[r2SCAN meta-GGA] orthorhombic NaAg₃O₂ in No. 72: bulk-to-shear modulus ratio = 4.43, longitudinal wave velocity = 3.70 km s⁻¹, transverse sound velocity = 1.54 km s⁻¹, vm = 1.74 km s⁻¹, Debye temperature θD = 207 K, lower limit of lattice thermal conductivity = 0.60 W/(m K)